With DFT-PBE, we obtain for a neutral missing S atom (site 1 of 7) in HfS7SeSn3 in P3m1, no. 156 (36-atom cell, from the pure elements) (remark: doubtful: it includes the strain energy of another functional's geometry) a ΔE_f of 3.81 eV.

With DFT-r2SCAN, we obtain for a neutral missing Cu atom (2-fold site) in paramelaconite (Cu4O3) (28-atom cell, Cu-rich) (remark: doubtful: it includes the strain energy of another functional's geometry) a ΔE_f of 1.23 eV.

Calculations on a neutral missing O atom (site 6 of 6) in O6ReW in Cmmm, no. 65 (24-atom cell, from the pure elements) with revTPSS (remark: doubtful: it includes the strain energy of another functional's geometry) yield a ΔE_f of 3.86 eV.

With DFT (LDA), we obtain for a neutral Pb vacancy in matlockite (PbFCl) in P4/nmm (24-atom cell, from the pure elements) (remark: doubtful: it includes the strain energy of another functional's geometry) a ΔE_f of 5.87 eV.

With optB88-vdW, we obtain for a neutral H interstitial defect in ditungsten boride (W2B) in I4/mcm, no. 140 (24-atom cell, W-rich) (remark: doubtful: it includes the strain energy of another functional's geometry) a ΔE_f of 0.87 eV.

With DFT-r2SCAN, we obtain for neutral Al on the Ga site (site 1 of 2) in ordered Ga0.4Al0.6As in P1, no. 1 (30-atom cell, from the pure elements) (remark: doubtful: it includes the strain energy of another functional's geometry) a ΔE_f of -0.36 eV.

Calculations on a neutral missing Se atom (site 4 of 7) in ordered W0.5Mo0.5S0.25Se1.75 in Pm, no. 6 (24-atom cell, from the pure elements) with rev-vdW-DF2 yield a ΔE_f of 3.02 eV.

Calculations on a neutral Te vacancy (next to 3 Sb) in ScGe2SbTe5 in P3m1 (36-atom cell, from the pure elements) with r2SCAN+rVV10 (remark: doubtful) yield a ΔE_f of 1.84 eV.

Calculations on neutral Ti on the Hf site in ordered Hf0.2Ti0.8N in R-3m, no. 166 (40-atom cell, from the pure elements) with DFT-PBEsol yield a ΔE_f of -0.28 eV.

With DFT-PBE, we obtain for a neutral O vacancy (site 1 of 8) in HfZrTi2O8 in Pm (24-atom cell, from the pure elements) a ΔE_f of 6.29 eV.

With PET-OMAD-S (machine-learned potential), we obtain for a neutral Hf vacancy in monoclinic HfO2 in P21/c (24-atom cell, Hf-rich) a ΔE_f of 17.30 eV.

Calculations on a neutral missing In atom (site 3 of 3) in ordered In0.75Ga0.25Te0.5Se0.5 in P3m1, no. 156 (32-atom cell, from the pure elements) with MACE-MPA-0+D3(BJ) (machine-learned potential) yield a ΔE_f of 1.97 eV.